Formula	Case	Theory	Remark	Average length of the bonds undergoing the stretching vibration [angstrom]
bare (110)-oriented Mo	band of the symmetric C-H stretch of CH2 bonded to C and three Mo (one mode per cell) at the reacting site before the step Et* → CH2=CH2* + H* (earlier: Et is adsorbed alone), 1.1 nm² cell	PBEsol	-	1.145
otherwise H-covered Si(001)-2×1	band of the symmetric Ge-Si stretch of Si bonded to two Cl and two Ge (mixed with the symmetric Si-Cl stretch of Cl bonded to Si; one mode per cell) at the reacting site after the step SiCl2(g) → SiCl2* (at the two atoms of one dimer (bare Ge and bare Ge)), 2.4 nm² cell	PBEsol	the product may have lower forms	2.352
hydroxylated (101) face of α-cristobalite SiO2 with 4.9 OH nm⁻² present as single silanols	band of the Si-O stretch of O bonded to Si and Zr (one mode per cell) at the reacting site before the step Zr-O-H* + HfCl4 → Zr-O-HfCl3* + HCl (earlier: ZrCl4 binds at O-H and loses Cl as HCl, then H2O replaces the grafted group's Cl with OH, releasing HCl (three times)), 1.6 nm² cell	rev-vdW-DF2	-	1.622
hexagonal La2O3(0001) hydroxylated to 10.0 OH groups per nm²	band of the O-H stretch of weakly hydrogen-bonded OH bonded to three La (the lower in wavenumber of 2 such; one mode per cell) at the reacting site after the step O-HfCl3* + H2O → O-HfCl2(OH)* + HCl (earlier: HfCl4 binds at O-H and loses Cl as HCl), 1.2 nm² cell	PBEsol	one of several forms of this termination; the product may have lower forms	0.985